Q: What does r²SCAN give for Ca2Ni3PdSb4 (P-4m2)?
A: The 3d-projected electron count per Ni site in the occupied bands is 9.0, the centroid of the occupied Ni 3d PDOS (E$_F$ = 0) is -1.88 eV, the 4d-projected electron count per Pd site in the occupied bands is 9.4, the centroid of the occupied Pd 4d PDOS (E$_F$ = 0) is -3.43 eV, the 5s-projected electron count per Sb site in the occupied bands is 1.7 and the centroid of the occupied Sb 5s PDOS (E$_F$ = 0) is -9.90 eV.

Q: What does r²SCAN give for IrSrGeSi$_2$ (I4mm, No. 107)?
A: The 5d-projected electron count per Ir site in the occupied bands is 8.2, the centroid of the occupied Ir 5d PDOS (E$_F$ = 0) is -3.36 eV, the 4s-projected electron count per Ge site in the occupied bands is 1.5, the centroid of the occupied Ge 4s PDOS (E$_F$ = 0) is -8.55 eV, the 4p-projected electron count per Ge site in the occupied bands is 3.0 and the centroid of the occupied Ge 4p PDOS (E$_F$ = 0) is -3.24 eV.

Task: estimate the r2SCAN+rVV10 result for NiCa$_6$As$_2$ (P$\bar{6}$2m, No. 189).
Answer: 3d-projected electron count per Ni site in the occupied bands 9.1, centroid of the occupied Ni 3d PDOS (E$_F$ = 0) -1.35 eV, 4s-projected electron count per As site in the occupied bands 1.8, centroid of the occupied As 4s PDOS (E$_F$ = 0) -10.70 eV, 4p-projected electron count per As site in the occupied bands 5.0 and centroid of the occupied As 4p PDOS (E$_F$ = 0) -2.67 eV

Q: What does r²SCAN give for Au4BiSb (Amm2)?
A: The 5s-projected electron count per Sb site in the occupied bands is 1.8, the centroid of the occupied Sb 5s PDOS (E$_F$ = 0) is -9.44 eV, the 5p-projected electron count per Sb site in the occupied bands is 3.5 and the centroid of the occupied Sb 5p PDOS (E$_F$ = 0) is -3.99 eV.

Q: What does r2SCAN+U give for NiMgAs$_2$O$_7$ (P2$_1$/c, No. 14)?
A: The 2p-projected electron count per O site in the occupied bands is 5.1 and the centroid of the occupied O 2p PDOS (E$_{VBM}$ = 0) is -2.75 eV.

Q: What does r2SCAN+rVV10 give for LiInI$_4$O$_{12}$ (P$\bar{1}$, No. 2)?
A: The 5s-projected electron count per In site in the occupied bands is 0.5, the centroid of the occupied In 5s PDOS (E$_{VBM}$ = 0) is -5.61 eV, the 5p-projected electron count per In site in the occupied bands is 0.7, the centroid of the occupied In 5p PDOS (E$_{VBM}$ = 0) is -4.14 eV, the 5p-projected electron count per I site in the occupied bands is 2.2 and the centroid of the occupied I 5p PDOS (E$_{VBM}$ = 0) is -5.02 eV.

Task: estimate the r²SCAN result for Sr5PtAu (P21/m).
Answer: 5d-projected electron count per Pt site in the occupied bands 9.6, centroid of the occupied Pt 5d PDOS (E$_F$ = 0) -2.91 eV, 5d-projected electron count per Au site in the occupied bands 9.9 and centroid of the occupied Au 5d PDOS (E$_F$ = 0) -4.73 eV

Q: What does r²SCAN give for GaZn$_2$CoBa (P4/mmm, No. 123)?
A: The 5p-projected electron count per Ba site in the occupied bands is 6.0, the centroid of the occupied Ba 5p PDOS (E$_F$ = 0) is -13.96 eV, the 3d-projected electron count per Co site in the occupied bands is 8.1, the centroid of the occupied Co 3d PDOS (E$_F$ = 0) is -1.99 eV, the 3d-projected electron count per Zn site in the occupied bands is 10 and the centroid of the occupied Zn 3d PDOS (E$_F$ = 0) is -7.26 eV.

Q: What does r2SCAN+U give for MoRaF$_5$ (P2$_1$2$_1$2$_1$, No. 19)?
A: The 4d-projected electron count per Mo site in the occupied bands is 3.9, the centroid of the occupied Mo 4d PDOS (E$_{VBM}$ = 0) is -2.62 eV, the 2p-projected electron count per F site in the occupied bands is 5.7 and the centroid of the occupied F 2p PDOS (E$_{VBM}$ = 0) is -4.32 eV.

Q: What does r2SCAN+rVV10 give for ZrH$_2$I$_2$Br$_2$ (C2/m, No. 12)?
A: The 4d-projected electron count per Zr site in the occupied bands is 2.6, the 1s-projected electron count per H site in the occupied bands is 1.0, the centroid of the occupied H 1s PDOS (E$_{VBM}$ = 0) is -4.29 eV, the 5p-projected electron count per I site in the occupied bands is 5.2, the centroid of the occupied I 5p PDOS (E$_{VBM}$ = 0) is -1.75 eV and the 4p-projected electron count per Br site in the occupied bands is 5.3.

Task: estimate the r²SCAN result for ThKCsF$_6$ (P$\bar{3}$1c, No. 163).
Answer: 5f-projected electron count per Th site in the occupied bands 0.6, centroid of the occupied Th 5f PDOS (E$_{VBM}$ = 0) -0.83 eV, 2p-projected electron count per F site in the occupied bands 5.6 and centroid of the occupied F 2p PDOS (E$_{VBM}$ = 0) -0.92 eV

Q: What does r²SCAN give for GaFeTb$_3$S$_7$ (P6$_3$, No. 173)?
A: The 3p-projected electron count per S site in the occupied bands is 4.7 and the centroid of the occupied S 3p PDOS (E$_{VBM}$ = 0) is -3.28 eV.

Task: estimate the r²SCAN result for InRuTi$_2$ (P4/mmm, No. 123).
Answer: 5p-projected electron count per In site in the occupied bands 2.5 and centroid of the occupied In 5p PDOS (E$_F$ = 0) -3.23 eV

Task: estimate the r²SCAN result for K2PaNpN4 (P2/m).
Answer: 6d-projected electron count per Np site in the occupied bands 1.8, centroid of the occupied Np 6d PDOS (E$_{VBM}$ = 0) -3.15 eV, 5f-projected electron count per Np site in the occupied bands 3.8, centroid of the occupied Np 5f PDOS (E$_{VBM}$ = 0) -1.21 eV, 2p-projected electron count per N site in the occupied bands 3.9 and centroid of the occupied N 2p PDOS (E$_{VBM}$ = 0) -2.56 eV

Q: What does r²SCAN give for Al$_6$Zn$_2$Ag (C2/c, No. 15)?
A: The 4d-projected electron count per Ag site in the occupied bands is 9.7, the centroid of the occupied Ag 4d PDOS (E$_F$ = 0) is -5.99 eV, the 3d-projected electron count per Zn site in the occupied bands is 9.9, the centroid of the occupied Zn 3d PDOS (E$_F$ = 0) is -8.14 eV, the 3p-projected electron count per Al site in the occupied bands is 2.3 and the centroid of the occupied Al 3p PDOS (E$_F$ = 0) is -4.32 eV.

Q: What does r²SCAN give for SnPt$_2$BaAs (P2$_1$/m, No. 11)?
A: The 5p-projected electron count per Sn site in the occupied bands is 2.9, the centroid of the occupied Sn 5p PDOS (E$_F$ = 0) is -3.20 eV, the 4s-projected electron count per As site in the occupied bands is 1.8, the centroid of the occupied As 4s PDOS (E$_F$ = 0) is -11.26 eV, the 4p-projected electron count per As site in the occupied bands is 3.7 and the centroid of the occupied As 4p PDOS (E$_F$ = 0) is -3.72 eV.

Q: What does r²SCAN give for Al$_7$PdLa$_2$ (P$\bar{4}$m2, No. 115)?
A: The 3p-projected electron count per Al site in the occupied bands is 2.1 and the centroid of the occupied Al 3p PDOS (E$_F$ = 0) is -3.12 eV.

Q: What does r²SCAN give for LuKSiS$_4$ (P2$_1$, No. 4)?
A: The 3p-projected electron count per S site in the occupied bands is 4.8 and the centroid of the occupied S 3p PDOS (E$_{VBM}$ = 0) is -1.91 eV.

Q: What does r2SCAN+U+rVV10 give for MnAgK$_2$Cl$_5$ (Cmc2$_1$, No. 36)?
A: The 3p-projected electron count per Cl site in the occupied bands is 5.7 and the centroid of the occupied Cl 3p PDOS (E$_{VBM}$ = 0) is -2.11 eV.

Task: estimate the r2SCAN+U result for CrLuBa$_2$O$_6$ (Fm$\bar{3}$m, No. 225).
Answer: 3d-projected electron count per Cr site in the occupied bands 3.9, centroid of the occupied Cr 3d PDOS (E$_{VBM}$ = 0) -3.71 eV, 2p-projected electron count per O site in the occupied bands 5.0 and centroid of the occupied O 2p PDOS (E$_{VBM}$ = 0) -2.32 eV

Q: What does r²SCAN give for Pd$_2$MgCa (P4/mmm, No. 123)?
A: The 4d-projected electron count per Pd site in the occupied bands is 9.7 and the centroid of the occupied Pd 4d PDOS (E$_F$ = 0) is -2.99 eV.

Task: estimate the r²SCAN result for Ba4Zn3Si5 (P-6m2).
Answer: 5p-projected electron count per Ba site in the occupied bands 6.0, centroid of the occupied Ba 5p PDOS (E$_F$ = 0) -13.63 eV, 3d-projected electron count per Zn site in the occupied bands 10, centroid of the occupied Zn 3d PDOS (E$_F$ = 0) -7.31 eV, 3p-projected electron count per Si site in the occupied bands 3.8 and centroid of the occupied Si 3p PDOS (E$_F$ = 0) -2.16 eV

Q: What does r²SCAN give for Ca7RuN6 (Pbcn)?
A: The 4d-projected electron count per Ru site in the occupied bands is 6.3, the centroid of the occupied Ru 4d PDOS (E$_{VBM}$ = 0) is -4.23 eV, the 2p-projected electron count per N site in the occupied bands is 4.6 and the centroid of the occupied N 2p PDOS (E$_{VBM}$ = 0) is -3.15 eV.

Q: What does r2SCAN+rVV10 give for Ba2SrMgO (P4/mmm)?
A: The 5p-projected electron count per Ba site in the occupied bands is 5.9, the centroid of the occupied Ba 5p PDOS (E$_F$ = 0) is -14.07 eV, the 2p-projected electron count per O site in the occupied bands is 5.4 and the centroid of the occupied O 2p PDOS (E$_F$ = 0) is -3.67 eV.

Task: estimate the r2SCAN+rVV10 result for C$_{11}$H$_{19}$NO$_6$ (P$\bar{1}$, No. 2).
Answer: 2p-projected electron count per C site in the occupied bands 2.7, centroid of the occupied C 2p PDOS (E$_{VBM}$ = 0) -4.41 eV, 1s-projected electron count per H site in the occupied bands 0.6, centroid of the occupied H 1s PDOS (E$_{VBM}$ = 0) -5.00 eV, 2p-projected electron count per O site in the occupied bands 4.7 and centroid of the occupied O 2p PDOS (E$_{VBM}$ = 0) -3.21 eV

Task: estimate the r²SCAN result for VW3Mo6 (P21/m).
Answer: 3d-projected electron count per V site in the occupied bands 3.8, centroid of the occupied V 3d PDOS (E$_F$ = 0) -1.91 eV, 5d-projected electron count per W site in the occupied bands 4.8, centroid of the occupied W 5d PDOS (E$_F$ = 0) -3.03 eV, 4d-projected electron count per Mo site in the occupied bands 5.2 and centroid of the occupied Mo 4d PDOS (E$_F$ = 0) -2.87 eV

Task: estimate the r²SCAN result for Cu$_2$SeS (I$\bar{4}$2d, No. 122).
Answer: 3d-projected electron count per Cu site in the occupied bands 9.5, centroid of the occupied Cu 3d PDOS (E$_F$ = 0) -2.70 eV, 4p-projected electron count per Se site in the occupied bands 4.7, centroid of the occupied Se 4p PDOS (E$_F$ = 0) -3.14 eV, 3p-projected electron count per S site in the occupied bands 4.9 and centroid of the occupied S 3p PDOS (E$_F$ = 0) -3.65 eV

Task: estimate the r²SCAN result for Sn$_3$Rh$_4$La$_2$As (P$\bar{4}$m2, No. 115).
Answer: 4p-projected electron count per As site in the occupied bands 3.4 and centroid of the occupied As 4p PDOS (E$_F$ = 0) -3.88 eV

Q: What does r²SCAN give for FeMg$_{14}$Y (Amm2, No. 38)?
A: The 4d-projected electron count per Y site in the occupied bands is 3.0, the centroid of the occupied Y 4d PDOS (E$_F$ = 0) is -1.30 eV, the 3d-projected electron count per Fe site in the occupied bands is 6.7 and the centroid of the occupied Fe 3d PDOS (E$_F$ = 0) is -2.55 eV.

Task: estimate the r²SCAN result for CuMg$_2$Si$_2$ (C2/m, No. 12).
Answer: 3d-projected electron count per Cu site in the occupied bands 9.7, centroid of the occupied Cu 3d PDOS (E$_F$ = 0) -4.07 eV, 3p-projected electron count per Si site in the occupied bands 3.8 and centroid of the occupied Si 3p PDOS (E$_F$ = 0) -3.50 eV

Task: estimate the r2SCAN+rVV10 result for InBi$_3$S$_6$ (R3m, No. 160).
Answer: 6s-projected electron count per Bi site in the occupied bands 2.0, centroid of the occupied Bi 6s PDOS (E$_{VBM}$ = 0) -10.11 eV, 6p-projected electron count per Bi site in the occupied bands 2.2, 5s-projected electron count per In site in the occupied bands 1.0, centroid of the occupied In 5s PDOS (E$_{VBM}$ = 0) -5.93 eV and 5p-projected electron count per In site in the occupied bands 1.5

Q: What does r²SCAN give for lithium yttrium molybdate (LiYMo$_2$O$_8$) (P$\bar{1}$, No. 2)?
A: The 4d-projected electron count per Y site in the occupied bands is 1.1, the centroid of the occupied Y 4d PDOS (E$_{VBM}$ = 0) is -3.07 eV, the 4d-projected electron count per Mo site in the occupied bands is 3.4, the centroid of the occupied Mo 4d PDOS (E$_{VBM}$ = 0) is -3.83 eV, the 2p-projected electron count per O site in the occupied bands is 4.8 and the centroid of the occupied O 2p PDOS (E$_{VBM}$ = 0) is -2.12 eV.